Calculated properties

* substitutional Au on the Si site with added H near the SiO2/Si(001) interface, d_int = 3.6 Å (in Si, from interface #1): DFT-HSE06 (remark: one site in one model; not checked against measurements) binding energy ΔEb at EF − EV(Si) = 0 (reference: H interstitial 7.1 Å into the Si, positive for a bound state) 1.02 eV, binding energy relative to interstitial H at a depth of 7.1 Å in the Si (positive if bound) with the Fermi level at Si midgap 1.55 eV, binding energy Eb vs. H_i located 7.1 Å into the Si (EF at the Si CBM, positive = bound) 1.18 eV